With ωB97M-V/SMD//B3LYP-D4, we obtain for the intermediate in the aqueous cleavage of the Zn-O bond of Zn(OH)(H2O)2-OSn(OH)3 (a cluster model of an oxide of In, Ga, Zn or Sn, such as IGZO or ITO) by HF (3 further explicit waters, etchant at 1 mol/L, a path on which the metal first binds the new group; at this point: with the bond whole and a new group other than water on the metal) a WBI of the newly formed Zn–F bond of 0.13.